Computed values

ωB97M-V/SMD//B3LYP-D4 gives the aqueous cleavage of the Si-Si bond of SiH2(SiH3)-SiH3 (a cluster model of silicon) by HF with acetic acid (3 further explicit waters, etchant at 1 mol/L, its parts already together, associative path) (remark: this method missed its lab check) a gas-phase electronic part of the Gibbs energy barrier at 25 °C of 101.1 kJ/mol, a continuum solvation part of the Gibbs energy barrier at 25 °C of -42.5 kJ/mol, a zero-point part of the Gibbs energy barrier at 25 °C of -6.2 kJ/mol, a thermal enthalpy part of the Gibbs energy barrier at 25 °C of 3.7 kJ/mol and an entropic (-TΔS) part of the Gibbs energy barrier at 25 °C of 46.1 kJ/mol. rev-vdW-DF2 gives adsorbed CH₂C(CH₂)N on the Ni-terminated (100) surface of δ-Ni₂Si (axis convention b < a < c) a shortest bond from adsorbate C to surface Ni of 2.02 Å, a shortest bond from adsorbate N to surface Si of 1.88 Å, a shortest bond from adsorbate N to surface Ni of 1.88 Å, a longest C-H bond length within the adsorbate of 1.10 Å, a longest C-C bond length within the adsorbate of 1.46 Å and a C-N bond length within the adsorbate of 1.40 Å. DD-RSH-CAM gives a silver dopant on a titanium site (Ag_Ti) in anatase TiO₂ a highest stable charge of 3 e and a lowest stable charge of -3 e. ωB97M-V//ωB97X-D3(BJ) predicts that gaseous SnO (name: tin monoxide) has a ground-state spin multiplicity of 1. r2SCAN ΔSCF on r2SCAN+rVV10 geometries gives a C atom (bonded to 3 H and N; one of 2 alike) of intact adsorbed SiMe3(NMe2) on SiO₂(101) (α-cristobalite, 4.9 F nm⁻²) (0.61 nm⁻² coverage) (remark: not checked against measurements) a core-level C 1s binding-energy shift (relative to C bonded to 3 H and N in gaseous SiMe3(NMe2)) of 0.79 eV, an initial-state part of the C 1s shift (relative to C bonded to 3 H and N in gaseous SiMe3(NMe2)) of 1.57 eV and a final-state (screening) part of the C 1s shift (relative to C bonded to 3 H and N in gaseous SiMe3(NMe2)) of -0.78 eV. DFT-LDA predicts that a 5-layer stack of WS2 in AbA CaC AbA CaC AcA stacking (sites lettered from the bottom, anions in capitals) (remark: not checked against measurements) has a mean electrostatic potential at layer 2's atoms minus layer 1's (from the bottom) of 90.4 mV, a mean electrostatic potential at layer 3's atoms minus layer 2's (from the bottom) of -77.1 mV, a mean electrostatic potential at layer 4's atoms minus layer 3's (from the bottom) of 76.7 mV and a mean electrostatic potential at layer 5's atoms minus layer 4's (from the bottom) of -12.2 mV. B2GP-PLYP-D3(BJ)//ωB97X-D3(BJ) predicts that the gas-phase dissociation AlH2(SH) → AlH2 + SH (remark: not checked against measurements) has a bond dissociation energy at 0 K of 4.07 eV. r2SCAN+rVV10 predicts that polar orthorhombic (Pca21) Hf₀.₅Zr₀.₅O₂ with Gd on 6.25% of the cation sites and compensating vacancies on 1.56% of the O sites ((001) layer under equibiaxial strain of -1%, one Hf₁₅Zr₁₅Gd₂O₆₃ special quasi-random cell, domain-wall-free switching through Pbcm with oxygen displaced across the cation layers) has a mean travel of the anions relative to the cations of 0.698 Å and an effective charge of an anion over its travel of -2.00 e.